DFT results

interstitial O at the Σ = 51 asymmetric grain boundary (1 -4 0)/(-10 -2 7) (48.9°) in bcc-Mo, position 102 in the MLIP stability order of 121 sites (most stable = 1), coverage of 0.81 solute atoms per nm² by r2SCAN meta-GGA => shortest O-Mo distance 1.98 Å, Bader charge of the O solute -1.28 e, Voronoi volume of the O solute 9.9 Å³